First-principles data

When a free-standing (001) slab of monoclinic (P21/c) Hf0.5Zr0.5O2 with 6 cation layers (Hf and Zr on alternating planes, 2×1 lateral cell, bare faces, 1 Ba_Hf + 1 V_O in each 53 Å² cell, dopants in the outermost cation plane of the face that had the lower vacuum level prior to doping) is calculated with PBEsol on r2SCAN+rVV10 geometries (remark: the same calculation in r2SCAN+rVV10 missed its lab check; includes a lasting rearrangement of the host), the barium segregation energy from the film interior, negative if favorable is -3.147 eV per Ba.